compound, system, functional, remark, result
unsaturated bond on Si coordinated by two Si atoms and one O atom close to where the HfO₂/SiO₂ film meets the Si(001) surface (model 2), "0.5 Å into the Si from interface 1, the upper (001) face of Si against SiO2, total charge +1, reaction: Si-H + H in a bond of the channel → bare Si + H2", r2SCAN + transition-state theory with a kT/h prefactor, one path at one site in one model; the same calculation in HSE06 missed its lab check, "log₁₀ of the forward reaction rate (s⁻¹) including zero-point energy at 125 °C -0.6; log₁₀ of the forward reaction rate (s⁻¹) including zero-point energy at 400 °C 5.2; log10 of the reverse-reaction rate per second with zero-point vibrational energy correction, 125 °C 3.2; log10 of the reverse-reaction rate per second with zero-point vibrational energy correction, 400 °C 7.4"
interface between Si₄O₅N₂ and Si(001), "Si dangling bond (backed by three Si, a centre of the Pb family) near the interface, 0.9 Å into the Si from interface 1, total charge -1, reaction: Si-H + H in a bond of the channel → bare Si + H2", HSE06 + transition-state theory with a kT/h prefactor, one path at one site in one model; the bonds that change differ from those named; this method missed its lab check, "log₁₀ of the forward reaction rate (s⁻¹) including zero-point energy at 125 °C 4.9; log₁₀ of the forward reaction rate (s⁻¹) including zero-point energy at 400 °C 8.4; log10 of the reverse-reaction rate per second with zero-point vibrational energy correction, 125 °C 10.6; log10 of the reverse-reaction rate per second with zero-point vibrational energy correction, 400 °C 11.8"
an O vacancy near the interface of amorphous HfO2 on amorphous InGa3Zn2O8, "5.5 Å into the amorphous HfO2 from interface 2, total charge +1, reaction: H in the O vacancy → the vacancy + H on a nearby anion", HSE06 + transition-state theory with a kT/h prefactor, one path at one site in one model; not checked against measurements, log₁₀ of the forward reaction rate (s⁻¹) including zero-point energy at 125 °C -14.4; log₁₀ of the forward reaction rate (s⁻¹) including zero-point energy at 400 °C -3.0
O vacancy near the amorphous SiO₂/amorphous InGaZnO₄ interface (model 2), "5.4 Å into the amorphous SiO2 from interface 1, total charge +1, reaction: Si-H-Si → Si-Si + H on a nearby anion", HSE06 + transition-state theory with a kT/h prefactor, one path at one site in one model; not checked against measurements, log₁₀ of the forward reaction rate (s⁻¹) including zero-point energy at 125 °C -13.3; log₁₀ of the forward reaction rate (s⁻¹) including zero-point energy at 400 °C -2.4